DFT results

Sc2AlSi2 (C2/m) by DFT-r2SCAN => ħω_p 2.86 eV, rms band velocity at the Fermi level 4.07 ×10⁵ m/s, resistivity–mean free path product (ρλ) 25.6 ×10⁻¹⁶ Ω m², plasma frequency along the direction where it is lowest 2.52 eV, maximum plasma frequency 3.32 eV, ρλ along the most favorable axis 18.6 ×10⁻¹⁶ Ω m²
La6RuPd2 (P21/c) by DFT-r2SCAN => ħω_p 1.77 eV, rms band velocity at the Fermi level 1.96 ×10⁵ m/s, resistivity–mean free path product (ρλ) 33.4 ×10⁻¹⁶ Ω m², plasma frequency along the direction where it is lowest 1.61 eV, maximum plasma frequency 1.93 eV, ρλ along the most favorable axis 28.1 ×10⁻¹⁶ Ω m²
SrTi₃Bi₄ (Fmmm, orthorhombic) by r²SCAN+rVV10 => ħω_p 2.39 eV, rms band velocity at the Fermi level 4.06 ×10⁵ m/s, resistivity–mean free path product (ρλ) 35.4 ×10⁻¹⁶ Ω m², plasma frequency along the direction where it is lowest 0.53 eV, maximum plasma frequency 2.92 eV, ρλ along the most favorable axis 23.9 ×10⁻¹⁶ Ω m²
AgNiTe (P4/nmm, tetragonal) by DFT-r2SCAN => ħω_p 4.18 eV, rms band velocity at the Fermi level 4.94 ×10⁵ m/s, resistivity–mean free path product (ρλ) 14.1 ×10⁻¹⁶ Ω m², plasma frequency along the direction where it is lowest 3.61 eV, maximum plasma frequency 4.44 eV, ρλ along the most favorable axis 12.6 ×10⁻¹⁶ Ω m²
Ca₄MgRh (C2/c, monoclinic) by DFT-r2SCAN => ħω_p 3.04 eV, rms band velocity at the Fermi level 4.13 ×10⁵ m/s, resistivity–mean free path product (ρλ) 23.7 ×10⁻¹⁶ Ω m², plasma frequency along the direction where it is lowest 2.92 eV, maximum plasma frequency 3.21 eV, ρλ along the most favorable axis 20.6 ×10⁻¹⁶ Ω m²
Ca₂AuAl₇ (P-4m2, tetragonal) by DFT-r2SCAN => ħω_p 4.17 eV, rms band velocity at the Fermi level 8.44 ×10⁵ m/s, resistivity–mean free path product (ρλ) 24.8 ×10⁻¹⁶ Ω m², plasma frequency along the direction where it is lowest 1.70 eV, maximum plasma frequency 4.96 eV, ρλ along the most favorable axis 17.8 ×10⁻¹⁶ Ω m²
Sc₂CuSi₃ (Fmmm, orthorhombic) by DFT-r2SCAN => ħω_p 3.10 eV, rms band velocity at the Fermi level 4.56 ×10⁵ m/s, resistivity–mean free path product (ρλ) 24.8 ×10⁻¹⁶ Ω m², plasma frequency along the direction where it is lowest 2.87 eV, maximum plasma frequency 3.36 eV, ρλ along the most favorable axis 21.2 ×10⁻¹⁶ Ω m²
PtCuZn4 (C2/m) by DFT-r2SCAN => ħω_p 7.72 eV, rms band velocity at the Fermi level 10.5 ×10⁵ m/s, resistivity–mean free path product (ρλ) 8.94 ×10⁻¹⁶ Ω m², plasma frequency along the direction where it is lowest 7.33 eV, maximum plasma frequency 7.98 eV, ρλ along the most favorable axis 8.42 ×10⁻¹⁶ Ω m²
Th2Zn17-type Dy₂Zn₁₇ by DFT-r2SCAN => ħω_p 4.43 eV, rms band velocity at the Fermi level 7.58 ×10⁵ m/s, resistivity–mean free path product (ρλ) 19.7 ×10⁻¹⁶ Ω m², plasma frequency along the direction where it is lowest 4.36 eV, maximum plasma frequency 4.58 eV, ρλ along the most favorable axis 19.0 ×10⁻¹⁶ Ω m²
MgIr3 (Cmmm) by DFT-r2SCAN => ħω_p 7.07 eV, rms band velocity at the Fermi level 6.12 ×10⁵ m/s, resistivity–mean free path product (ρλ) 6.63 ×10⁻¹⁶ Ω m², plasma frequency along the direction where it is lowest 6.16 eV, maximum plasma frequency 8.45 eV, ρλ along the most favorable axis 5.11 ×10⁻¹⁶ Ω m²
Sc2Fe17C2 (C2/m) by DFT-r2SCAN => ħω_p 2.18 eV, rms band velocity at the Fermi level 2.39 ×10⁵ m/s, resistivity–mean free path product (ρλ) 29.0 ×10⁻¹⁶ Ω m², plasma frequency along the direction where it is lowest 1.95 eV, maximum plasma frequency 2.31 eV, ρλ along the most favorable axis 27.0 ×10⁻¹⁶ Ω m²
GeP₃ (Pmm2, orthorhombic) by DFT-r2SCAN => ħω_p 6.55 eV, rms band velocity at the Fermi level 9.76 ×10⁵ m/s, resistivity–mean free path product (ρλ) 12.9 ×10⁻¹⁶ Ω m², plasma frequency along the direction where it is lowest 3.21 eV, maximum plasma frequency 10.15 eV, ρλ along the most favorable axis 6.40 ×10⁻¹⁶ Ω m²
Ni12Zn3Ga (P4/mmm) by DFT-r2SCAN => ħω_p 4.59 eV, rms band velocity at the Fermi level 3.81 ×10⁵ m/s, resistivity–mean free path product (ρλ) 10.4 ×10⁻¹⁶ Ω m², plasma frequency along the direction where it is lowest 4.26 eV, maximum plasma frequency 4.75 eV, ρλ along the most favorable axis 9.57 ×10⁻¹⁶ Ω m²
Co₅Pd (C2/m, monoclinic) by DFT-r2SCAN => ħω_p 6.52 eV, rms band velocity at the Fermi level 4.93 ×10⁵ m/s, resistivity–mean free path product (ρλ) 7.99 ×10⁻¹⁶ Ω m², plasma frequency along the direction where it is lowest 6.18 eV, maximum plasma frequency 7.01 eV, ρλ along the most favorable axis 6.18 ×10⁻¹⁶ Ω m²
Ca₃Au₂Si₃ (Cmcm, orthorhombic) by DFT-r2SCAN => ħω_p 3.09 eV, rms band velocity at the Fermi level 4.96 ×10⁵ m/s, resistivity–mean free path product (ρλ) 27.0 ×10⁻¹⁶ Ω m², plasma frequency along the direction where it is lowest 1.49 eV, maximum plasma frequency 4.14 eV, ρλ along the most favorable axis 17.0 ×10⁻¹⁶ Ω m²
LaIrIn5 (P4/mmm) by DFT-r2SCAN => ħω_p 4.73 eV, rms band velocity at the Fermi level 7.96 ×10⁵ m/s, resistivity–mean free path product (ρλ) 18.1 ×10⁻¹⁶ Ω m², plasma frequency along the direction where it is lowest 4.00 eV, maximum plasma frequency 5.06 eV, ρλ along the most favorable axis 15.9 ×10⁻¹⁶ Ω m²
Ba4Ag2Au5 (P2/m) by DFT-r2SCAN => ħω_p 2.58 eV, rms band velocity at the Fermi level 5.40 ×10⁵ m/s, resistivity–mean free path product (ρλ) 46.2 ×10⁻¹⁶ Ω m², plasma frequency along the direction where it is lowest 2.05 eV, maximum plasma frequency 3.11 eV, ρλ along the most favorable axis 35.3 ×10⁻¹⁶ Ω m²
SrGe (Pnma) by DFT-r2SCAN => ħω_p 2.15 eV, rms band velocity at the Fermi level 4.74 ×10⁵ m/s, resistivity–mean free path product (ρλ) 52.8 ×10⁻¹⁶ Ω m², plasma frequency along the direction where it is lowest 1.66 eV, maximum plasma frequency 2.54 eV, ρλ along the most favorable axis 39.0 ×10⁻¹⁶ Ω m²
La8CoRuRh2 (P2/m) by DFT-r2SCAN => ħω_p 2.48 eV, rms band velocity at the Fermi level 3.13 ×10⁵ m/s, resistivity–mean free path product (ρλ) 26.6 ×10⁻¹⁶ Ω m², plasma frequency along the direction where it is lowest 2.15 eV, maximum plasma frequency 2.74 eV, ρλ along the most favorable axis 22.4 ×10⁻¹⁶ Ω m²
Ca3Ir (Cmcm) by r²SCAN+rVV10 => ħω_p 3.15 eV, rms band velocity at the Fermi level 4.41 ×10⁵ m/s, resistivity–mean free path product (ρλ) 22.6 ×10⁻¹⁶ Ω m², plasma frequency along the direction where it is lowest 2.93 eV, maximum plasma frequency 3.52 eV, ρλ along the most favorable axis 18.0 ×10⁻¹⁶ Ω m²
TiW (P21/m) by DFT-r2SCAN => ħω_p 3.64 eV, rms band velocity at the Fermi level 2.79 ×10⁵ m/s, resistivity–mean free path product (ρλ) 11.5 ×10⁻¹⁶ Ω m², plasma frequency along the direction where it is lowest 2.78 eV, maximum plasma frequency 4.55 eV, ρλ along the most favorable axis 7.50 ×10⁻¹⁶ Ω m²
Y₃PtAl₃Si₂ (P-62m, hexagonal) by DFT-r2SCAN => ħω_p 3.19 eV, rms band velocity at the Fermi level 4.24 ×10⁵ m/s, resistivity–mean free path product (ρλ) 22.8 ×10⁻¹⁶ Ω m², plasma frequency along the direction where it is lowest 2.89 eV, maximum plasma frequency 3.33 eV, ρλ along the most favorable axis 21.6 ×10⁻¹⁶ Ω m²
Ba₂DyCu₃O₇ (Pmmm, orthorhombic) by DFT-r2SCAN => ħω_p 2.26 eV, rms band velocity at the Fermi level 3.74 ×10⁵ m/s, resistivity–mean free path product (ρλ) 37.3 ×10⁻¹⁶ Ω m², plasma frequency along the direction where it is lowest 0.48 eV, maximum plasma frequency 3.39 eV, ρλ along the most favorable axis 17.5 ×10⁻¹⁶ Ω m²
LaPd₂Si₂ (I4/mmm, tetragonal) by DFT-r2SCAN => ħω_p 5.24 eV, rms band velocity at the Fermi level 6.55 ×10⁵ m/s, resistivity–mean free path product (ρλ) 12.1 ×10⁻¹⁶ Ω m², plasma frequency along the direction where it is lowest 4.59 eV, maximum plasma frequency 6.34 eV, ρλ along the most favorable axis 8.61 ×10⁻¹⁶ Ω m²